At the DFT-r2SCAN level, amorphous La-Al-O-N (cation ratio La:Al = 55:45, N/(N+O) = 0.4) (remark: a learned potential made the glass) shows a static dielectric constant of 22.246.
According to r²SCAN with HSE06's shift, amorphous As–Te (43 at.% As and 57 at.% Te) (remark: a learned potential made the glass; this method failed a lab check: Tauc gap, between like materials) has a computed optical band gap Eg from the Tauc plot of 0.741 eV.
According to DFT-HSE06, Ta on Si's site in amorphous Si2N2O (mean over sites) (remark: this method missed its lab check in oxides; a learned potential made the glass) has a vertical defect level above Ev, charge state -1 to 0 of 1.84 eV and an energy separation from the vertical -1 → 0 level up to the conduction band edge of 2.83 eV.
At the r²SCAN+rVV10 level, amorphous Sn62In38 oxide (remark: a learned potential made the glass; this method failed its lab check; its conductivities tend to be low) shows a diffuson thermal conductivity (Allen-Feldman) at 300 K of 0.814 W/m·K and a coefficient of thermal diffusivity at 300 K of 0.329 mm²/s.